Simulation summary

## tantalum boride Ta3B2 (P4/mbm), isolated Si solute atom
DFT-r2SCAN results
remark: it replaces B; with a chemical potential of -1.85 eV for the replaced atom
heat of solution from its element: -1.15 eV

## antiperovskite La3InN (Pm-3m), neutral N vacancy, N-rich
r2SCAN+rVV10 results
unrelaxed formation energy: 4.45 eV

## (001)-oriented GeS4Sc6 surface (Cmcm), top layer a half-occupied layer of Sc, then S and Sc
DFT-r2SCAN results
surface energy: 1.2 J/m²

## indium aluminum antimonide InAlSb2 (P-4m2), (112) slab, top layer InAlSb2, then InAlSb2
r2SCAN+rVV10 results
surface energy: 0.6 J/m²

## magnesium cadmium sulfide MgCd3S4 (P-43m), Li substitutional on Mg (Li_{Mg})
r2SCAN+rVV10 with HSE06 band edges results
emission width at 300 K (electron capture at charge 0): 0.45 eV

## (001)-oriented BF7Sn2 surface (Pnma), top layer Sn, then F
r2SCAN+rVV10 results
surface energy: 0.2 J/m²

## B2CS (I-42d), S-on-B antisite (S_{B})
r2SCAN with HSE06 band edges results
zero phonon line (electron capture at charge +1): 1.26 eV
relaxation energy (electron capture at charge +1): 0.51 eV
mean phonon energy (electron capture at charge +1): 61 meV
classical barrier to nonradiative capture (electron capture at charge +1): 0.28 eV
emission peak if radiative (electron capture at charge +1): 0.75 eV
emission width at 300 K (electron capture at charge +1): 0.45 eV

## gamma-InSe (R3m), Se vacancy, site 3a at 0 0 0.49, in the growth that favours it most
r2SCAN+rVV10 with HSE06 band edges results
formation energy with Fermi level in mid gap: 1.26 eV

## magnesium tungsten oxide Mg3WO6 (R-3), Mg vacancy (V_{Mg})
r2SCAN with HSE06 band edges results
zero phonon line (electron capture at charge -1): 2.77 eV
relaxation energy (electron capture at charge -1): 1.54 eV
mean phonon energy (electron capture at charge -1): 56 meV
lower bound on the Huang Rhys factor (electron capture at charge -1): 27.6
classical barrier to nonradiative capture (electron capture at charge -1): 0.25 eV
emission peak if radiative (electron capture at charge -1): 1.24 eV

## silver cadmium gallium sulfide AgCd2GaS4 (I-42m), Mg substitutional on Ga (Mg_{Ga})
r2SCAN with HSE06 band edges results
remark: further charges may be stable
unpaired electrons (charge 0): 1
unpaired electrons (charge -1): 0.00

## (110)-oriented bcc Cr surface, top layer Cr, then Cr
DFT-r2SCAN results
moment within spheres of topmost atoms (Cr): 3.04 μB

## gamma-O6Sr3W
DFT-r2SCAN results
computed least direct gap with spin-orbit coupling: 3.51 eV